First-principles data

Task: estimate the r2SCAN result for a La atom occupying an Al lattice site (La_Al) in ordered In₀.₅Al₀.₅P in P-4m2, tetragonal.
Answer: Q_Bader(La), q = 0 1.71 e